HSE run on AgAlSe2 in P3m1, +0.5% uniaxial strain along [1-100] finished: lattice constant a = 3.733 Å, lattice constant c = 7.138 Å, density = 5.665 g/cm³, mean distance to the nearest neighbour = 2.547 Å, shortest distance from Se to its first shell of neighbours = 2.515 Å, longest distance from Se to its first shell of neighbours = 2.810 Å [measured: unstrained AgAlSe2 (chalcopyrite, I-42d): density = 5.07 g/cm³ (X-ray)]
r²SCAN run on AgBa2Cu in #160, -2% biaxial strain in the (11-20) plane finished: lattice constant a = 4.584 Å, lattice constant c = 24.62 Å, density = 4.879 g/cm³, mean distance to the nearest neighbour = 2.992 Å, shortest distance from Ba to its first shell of neighbours = 3.338 Å, longest distance from Ba to its first shell of neighbours = 3.430 Å
r²SCAN run on TiAu3 in R-3m finished: lattice constant a = 5.834 Å, lattice constant c = 7.135 Å, density = 15.13 g/cm³, mean distance to the nearest neighbour = 2.914 Å, mean distance from Ti to its 12 nearest neighbours = 2.915 Å
r²SCAN run on AgAu3Ta4Zr4 in #107 finished: lattice constant a = 4.905 Å, lattice constant c = 19.13 Å, density = 12.90 g/cm³, mean distance to the nearest neighbour = 2.858 Å
r²SCAN run on AlBO4Zn in #82, at 4 GPa finished: lattice constant a = 4.468 Å, lattice constant c = 6.917 Å, density = 4.020 g/cm³, mean distance to the nearest neighbour = 1.581 Å, shortest distance from B to its first shell of neighbours = 1.468 Å, longest distance from B to its first shell of neighbours = 1.468 Å
r²SCAN run on GaAl2PSb2 in P3m1, +2.4% biaxial strain in the (0001) plane finished: lattice constant a = 4.311 Å, lattice constant c = 10.20 Å, density = 4.029 g/cm³, mean distance to the nearest neighbour = 2.543 Å, shortest distance from Al to its first shell of neighbours = 2.361 Å, longest distance from Al to its first shell of neighbours = 2.668 Å
r²SCAN run on NiAgZn5 in P4/mmm finished: lattice constant a = 4.164 Å, lattice constant c = 5.934 Å, density = 7.963 g/cm³, mean distance to the nearest neighbour = 2.508 Å
r²SCAN run on CaN2Zr in #166, at 4 GPa finished: lattice constant a = 3.291 Å, lattice constant c = 16.69 Å, density = 5.071 g/cm³, mean distance to the nearest neighbour = 2.303 Å, shortest distance from N to its first shell of neighbours = 2.247 Å, longest distance from N to its first shell of neighbours = 2.473 Å
r²SCAN run on C3Nb5Ta in #146 finished: lattice constant a = 5.421 Å, lattice constant c = 14.92 Å, density = 8.938 g/cm³, mean distance to the nearest neighbour = 2.191 Å
r²SCAN+rVV10 run on S2Se6Te2Ti5 in #156, -1% biaxial strain in the (0001) plane finished: lattice constant a = 3.520 Å, lattice constant c = 31.14 Å, density = 5.131 g/cm³, mean distance to the nearest neighbour = 2.534 Å, shortest distance from Se to its first shell of neighbours = 2.505 Å, longest distance from Se to its first shell of neighbours = 2.567 Å
r²SCAN run on CuZn2 in #129, -3.6% biaxial strain in the (001) plane finished: lattice constant a = 2.708 Å, lattice constant c = 10.63 Å, density = 8.274 g/cm³, mean distance to the nearest neighbour = 2.577 Å, shortest distance from Cu to its first shell of neighbours = 2.506 Å, longest distance from Cu to its first shell of neighbours = 2.708 Å [measured: unstrained CuZn2 (danbaite, cubic): density = 7.36 g/cm³ (calculated from cell, X-ray)]
r²SCAN run on GeNiZr in #186 finished: lattice constant a = 4.090 Å, lattice constant c = 6.573 Å, density = 7.760 g/cm³, mean distance to the nearest neighbour = 2.501 Å
r²SCAN+rVV10 run on MoTe2 in #187 finished: lattice constant a = 3.541 Å, lattice constant c = 7.834 Å, density = 6.854 g/cm³, mean distance to the nearest neighbour = 2.723 Å, shortest distance from Mo to its first shell of neighbours = 2.723 Å, longest distance from Mo to its first shell of neighbours = 2.723 Å [measured: MoTe2 (hexagonal, P63/mmc): density = 7.78 g/cm³ (powder, theoretical density from lattice constants)]
r²SCAN run on D022 Ni3V finished: lattice constant a = 3.490 Å, lattice constant c = 7.131 Å, density = 8.682 g/cm³, mean distance to the nearest neighbour = 2.468 Å, mean distance from V to its 12 nearest neighbours = 2.486 Å [measured: a = 3.542, c = 7.173 Å (D022)]
r²SCAN run on cubic perovskite BaMoO3 in #221, -3% uniaxial strain along [111] finished: lattice constant a = 4.023 Å, density = 7.179 g/cm³, mean distance to the nearest neighbour = 2.171 Å, shortest distance from Mo to its first shell of neighbours = 2.012 Å, longest distance from Mo to its first shell of neighbours = 2.012 Å, mean transverse strain = 0.904 % [measured: unstrained BaMoO3 (cubic perovskite, Pm-3m): a = 4.04 Å; unstrained BaMoO3 (perovskite type, Pm-3m): density = 7.079 g/cm³ (X-ray cell volume)]
r²SCAN run on ordered Mg0.5Cd0.5Te in #122 finished: lattice constant a = 6.505 Å, lattice constant c = 13.04 Å, density = 4.717 g/cm³, mean distance to the nearest neighbour = 2.808 Å